DFT results

* Fe3RuSi4 (Im-3m, #229): r2SCAN+rVV10 (remark: doubtful: it includes the strain energy of another functional's geometry) excess enthalpy over a mechanical mixture of Pm-3m FeSi and Pm-3m RuSi 65.51 meV atom⁻¹